Cu2In2TeS3 [#5], In-on-Cu antisite defect by r²SCAN with HSE06 band edges (remark: further charges may be stable) => emission width at 300 K (hole capture at charge 0) 0.26 eV
Mo0.95Ru0.05S2 [#160], random solid solution by r²SCAN+rVV10 => mixing energy 11.1 meV/atom, interaction parameter 0.704 eV per shared site, density 4.92 g/cm³, volume above Vegard's law 0.3 %
ZnSnSb0.208As1.792 [#122], random solid solution by hybrid DFT (HSE06) => calculated band gap with spin-orbit coupling 0.56 eV, calculated gap bowing 0.76 eV
Ba6SnNb4O18 [#166], N on the O site, Wyckoff position 18h (0.16, 0.84, 0.69) by r²SCAN with HSE06 band edges (remark: further charges may be stable) => emission width at 300 K (electron capture at charge 0) 0.70 eV
Ag2BeGeS4 [I-4], Be vacancy by r²SCAN with HSE06 band edges (remark: further charges may be stable) => transition level above valence band (+2/+1) 0.09 eV, transition level below conduction band (+2/+1) 2.57 eV
BaSi6ON8 [#44], O-on-N antisite defect, Wyckoff position 4c at (0.23, 0, 0.44), growth conditions giving the defect its lowest formation energy by r²SCAN with HSE06 band edges => formation energy with Fermi level at valence band top (charge +1) -2.67 eV, formation energy with Fermi level at valence band top (charge -1) 6.68 eV
(111) CeSb2 surface [#64], Sb-terminated, with Sb and Sb beneath by r²SCAN+rVV10 => tensile surface stress averaged over directions -0.1 N/m
CdTe, Sb migration by the interstitial mechanism, zinc-blende, charge +1 by DFT (r2SCAN) (remark: The search reached its limit of time before it had tried every likely hop, so a lower path is likelier than usual; this method missed its lab check) => migration barrier (in all three dimensions) 0.55 eV